Within DFT (r2SCAN), BaIn2Ga (Amm2) is found to have a main component Vzz of the EFG tensor at Ga of -1.10 ×10²¹ V/m², a Ga-site field-gradient asymmetry parameter of 0.32, a magnitude of the Ga quadrupole coupling constant of 4.56 MHz and a position of the highest-frequency peak in the gallium NQR spectrum of 2.32 MHz.